Calculated properties

crystal & space group & system & theory & remark & result & observed \\
\hline
SrCa2LaNi & P4/mmm & - & SevenNet-l3i5 (machine-learned potential) & - & elastic constant C44 9.28 GPa; Poisson's ratio (Hill average) 0.351; longitudinal speed of sound in a polycrystal 3.603 km/s; transverse speed of sound in a polycrystal 1.728 km/s; elastic Debye temperature 174.4 K & - \\
Ge1 Hf2 O8 Ti1 & Cmm2, #35 & - & r2SCAN+D3(BJ)-ATM & - & lowest optical phonon at the zone centre (negative if imaginary) 84.16 cm⁻¹; mean electronic relative permittivity 4.904; long-wavelength refractive index (mean over directions) 2.215 & - \\
Au4 Bi1 In2 Sb2 Sn3 & I-42m, #121 & - & DFT (r2SCAN) & without LO-TO splitting & highest zone-center phonon 140 cm-1 & - \\
As2 Ga5 P1 Sb2 & Imm2, #44 & - & DFT (r2SCAN) & - & electron effective mass 0.05 m_e & - \\
C2 Co4 La1 Ni2 Sc1 & I4/mmm, #139 & - & MS-PBEl & - & density of states within about 0.4 eV of the Fermi level 0.653 states/eV per atom & - \\
Br2 Cd1 I2 Pb1 & C2/m, #12 & - & DFT (LDA) & - & volume 33.4 Å³/atom & - \\
Al1 Au1 Ta1 & P4/nmm, #129 & - & DFT-PBEsol & - & resistivity at 300 K 27.8 μΩ cm & - \\
C4 Hf1 Mo2 Nb1 & Pmm2, #25 & - & DFT-PBEsol & - & bulk modulus 319 GPa & - \\
Ge1 Ir1 Ta1 & F-43m, #216 & (110) in-plane biaxial strain of +2% & DFT-PBEsol & - & lowest optical phonon at the zone centre (negative if imaginary) 169.3 cm⁻¹; mean electronic relative permittivity 18.82; long-wavelength refractive index (mean over directions) 4.338 & - \\
As1 Cu1 O4 Pb1 & P-1, #2 & (001) in-plane biaxial strain of +1.5% & DD-r2SCANH & - & computed smallest direct gap 4.202 eV & - \\
Cu1 Mo1 Pt2 & P4/mmm, #123 & - & DFT (r2SCAN) & - & density of states within about 0.2 eV of the Fermi level 0.507 states/eV per atom; mean Fermi velocity 5.626 10⁵ m/s; Drude plasma energy (mean over directions) 6.127 eV; Drude plasma energy (in the basal plane) 6.301 eV; Drude plasma energy (along c) 5.766 eV; resistivity times mean free path, ρλ (mean over directions) 8.991 10⁻¹⁶ Ω m² & - \\
full-Heusler MnCo$_{2}$Si & - & (001) in-plane biaxial strain of +1% & DFT (LDA) & - & density of states within about 0.2 eV of the Fermi level 0.357 states/eV per atom; mean Fermi velocity 4.485 10⁵ m/s; spin polarisation near the Fermi level 73.66 %; largest spin moment on one atom 2.825 μB & unstrained MnCo2Si (L21, Fm-3m): ordered moment 3.6 μB (for Mn) \\